Simulation summary

| crystal | space group | case | functional | remark | total magnetization of the cell [μ_B] |
|---|---|---|---|---|---|
| VSnO2 | R-3m, #166 | In_{Sn}, substitution level 1/7 | DFT-PBEsol | doubtful | 12.76 |